{"formula": "V3Cr4", "sg": "R-3", "case": "+1% uniaxial strain along [0001], other dimensions held", "xc": "SG4", "electronic DOS in a window of about ±0.4 eV centered on the Fermi energy [states/eV per atom]": 0.911}
{"formula": "Al3 Mn2 Pt1", "sg": "#47", "case": "udud magnetic order", "xc": "HSE", "electronic DOS in a window of about ±0.4 eV centered on the Fermi energy [states/eV per atom]": 0.306, "maximum local spin moment [μ_B]": 3.336}
{"formula": "Ni8 Ti3 Zr5", "sg": "#139", "case": "[100], [001] shear strain component = +0.75%", "xc": "GGA-PBEsol", "electronic DOS in a window of about ±0.4 eV centered on the Fermi energy [states/eV per atom]": 1.138, "energy relative to the unstrained structure [meV/atom]": 0.086, "shear component of the stress tensor [GPa]": 0.248}
{"formula": "Mo3C", "sg": "Pnma", "xc": "GGA-PBEsol", "electronic DOS in a window of about ±0.4 eV centered on the Fermi energy [states/eV per atom]": 0.576}
{"formula": "C4 Cr2 Nb1 Ta1", "sg": "#10", "xc": "optPBE-vdW", "electronic DOS in a window of about ±0.4 eV centered on the Fermi energy [states/eV per atom]": 0.557, "spin polarisation near the Fermi level [%]": 34.47, "maximum local spin moment [μ_B]": 1.895}
{"formula": "Ag6 Au1 Sc4 Zn1", "sg": "#107", "xc": "vdW-DF3-opt1", "electronic DOS in a window of about ±0.4 eV centered on the Fermi energy [states/eV per atom]": 0.354}
{"formula": "Ag2 V1", "sg": "#63", "xc": "r²SCAN", "electronic DOS in a window of about ±0.4 eV centered on the Fermi energy [states/eV per atom]": 0.697, "maximum local spin moment [μ_B]": 2.434}
{"formula": "La5 Nb2 O12", "sg": "#12", "case": "ε_[100] = +2.25%, uniaxial", "xc": "vdW-DF-cx", "electronic DOS in a window of about ±0.4 eV centered on the Fermi energy [states/eV per atom]": 0.110}
{"formula": "Cr10 Re1 W1", "sg": "#2", "xc": "OFR2", "electronic DOS in a window of about ±0.4 eV centered on the Fermi energy [states/eV per atom]": 0.842}
{"formula": "AgNi8In3", "sg": "R3m", "case": "at 7.5 GPa", "xc": "r²SCAN-L", "electronic DOS in a window of about ±0.4 eV centered on the Fermi energy [states/eV per atom]": 1.021}
{"formula": "Pd2 Se3 Te1", "sg": "#7", "case": "+1.5% biaxial (010) strain at constant perpendicular cell length", "xc": "EV93", "electronic DOS in a window of about ±0.4 eV centered on the Fermi energy [states/eV per atom]": 0.584}
{"formula": "Sc6GeTe3Se2", "sg": "C2/m", "xc": "HISS", "electronic DOS in a window of about ±0.4 eV centered on the Fermi energy [states/eV per atom]": 0.379}